Computed values

When a C atom (in C5H7O2; bonded to O and 2 C; one of 2 alike) of reacted acetylacetone (enol) (split into C5H7O2 (on Si) and H (on Si)) on clean silicon (111) surface with its 2×2 adatom–rest-atom reconstruction (θ = 0.65 nm⁻²) is calculated with r2SCAN ΔSCF on r2SCAN+rVV10 geometries (remark: not checked against measurements; the real surface's full reconstruction is left out; other products may be lower), the initial-state part of the C 1s shift (relative to C bonded to O and 2 C in gaseous Hacac, C-O 1.25 Å, C-C 1.43 to 1.50 Å) is 1.85 eV.

When a C atom (in C2H7NOSb; bonded to 3 H and N; C-N 1.46 Å) of the adsorbed product of the step O-Sb(NMe2)2* + H2O → O-Sb(NMe2)(OH)* + HNMe2 (earlier: Sb(NMe2)3 binds at O-H and loses NMe2 as HNMe2) on (101) surface of α-cristobalite SiO2 with a single-silanol density of 4.9 nm⁻² (θ = 0.61 nm⁻²) is calculated with r2SCAN ΔSCF on r2SCAN+rVV10 geometries (remark: not checked against measurements; the product may have lower forms), the initial-state part of the C 1s shift (relative to C bonded to 3 H and N in gaseous Sb(NMe2)3) is 1.00 eV.

We ran r2SCAN ΔSCF on r2SCAN+rVV10 geometries on a C atom (bonded to 3 H and C) of intact adsorbed EtCOOH on Ir(111)-(2×2) with 0.25 ML of O in fcc sites (θ = 0.98 nm⁻²) (remark: not checked against measurements; at best metastable, as a reacted form is lower) and found that its initial-state part of the C 1s shift (relative to C bonded to 3 H and C in gaseous EtCOOH, after adding the adsorbate-free surface's work function) is 0.95 eV.

When a C atom (bonded to H and 2 C; one of 4 alike) of intact adsorbed benzotriazole on bare (-111) surface of monoclinic HfO2 (θ = 0.76 nm⁻²) is calculated with r2SCAN ΔSCF on r2SCAN+rVV10 geometries (remark: not checked against measurements; at best metastable, as a reacted form is lower), the initial-state part of the C 1s shift (relative to C bonded to H and 2 C in gaseous benzotriazole, a mean over 4 such atoms) is 1.41 eV.

When a C atom (bonded to O and Co; one of 6 alike) of intact adsorbed dicobalt hexacarbonyl tert-butylacetylene on OH-terminated m-ZrO2(-111) (4.5 bridging OH nm⁻²) (θ = 0.75 nm⁻²) is calculated with r2SCAN ΔSCF on r2SCAN+rVV10 geometries (remark: not checked against measurements; at best metastable, as a reacted form is lower), the initial-state part of the C 1s shift (relative to C bonded to O and Co in gaseous CCTBA, a mean over 6 such atoms) is 0.28 eV.

When a C atom (in C12H9Co2O6; bonded to O and Co; C-O 1.23 Å, C-Co 1.66 Å) of reacted dicobalt hexacarbonyl tert-butylacetylene (split into C12H9Co2O6 (on N and Si) and H (on N)) on pristine β-Si3N4(0001) (θ = 0.67 nm⁻²) is calculated with r2SCAN ΔSCF on r2SCAN+rVV10 geometries (remark: not checked against measurements; the surface is metastable, as it has a lower form; other products may be lower), the initial-state part of the C 1s shift (relative to C bonded to O and Co in gaseous CCTBA, a mean over 6 such atoms) is 0.82 eV.

When a C atom (bonded to 3 H and C; one of 2 alike) of intact adsorbed iPrOH on Si-terminated bare CoSi2(111) surface (outermost trilayer Si-Co-Si) (θ = 0.91 nm⁻²) is calculated with r2SCAN ΔSCF on r2SCAN+rVV10 geometries (remark: not checked against measurements), the initial-state part of the C 1s shift (relative to C bonded to 3 H and C in gaseous iPrOH, a mean over 2 such atoms, after adding the adsorbate-free surface's work function) is 1.73 eV.

When a C atom (bonded to 3 Si at 1.79 to 1.80 Å; 2.0 Å from the defect's centre; 5.9 Å into the 4H-SiC from the interface at the C face (000-1) of 4H-SiC) at a Si vacancy (charge -2; spin moment 2 μB; 3.8 Å into the 4H-SiC from the interface at the C face (000-1) of 4H-SiC) in a stack of SiO2 on the polar faces of 4H-SiC is calculated with PBEsol ΔSCF on HSE06 geometries (remark: atoms' shifts narrowly missed their lab check; one small model of the interface), the initial-state component of the C 1s binding-energy shift, referenced to the average peak position inside pristine 4H-SiC is -1.79 eV and the core-hole relaxation contribution to the C 1s chemical shift vs. the defect-free 4H-SiC interior average is -0.60 eV.

When a C atom (bonded to 3 H and N; one of 4 alike) of intact adsorbed SiMe2(NMe2)2 on pristine Cu(100) (θ = 0.99 nm⁻²) is calculated with r2SCAN ΔSCF on r2SCAN+rVV10 geometries (remark: not checked against measurements), the initial-state part of the C 1s shift (relative to C bonded to 3 H and N in gaseous SiMe2(NMe2)2, after adding the adsorbate-free surface's work function) is 1.83 eV.

We ran r2SCAN ΔSCF on r2SCAN+rVV10 geometries on a C atom (bonded to 2 H and 2 F) of intact adsorbed CH2F2 on pristine TiN(100) (θ = 0.86 nm⁻²) (remark: not checked against measurements) and found that its C 1s initial-state CLS (vs. C bonded to 2 H and 2 F in gas-phase CH2F2, adsorbate-free surface work function added) is 0.76 eV.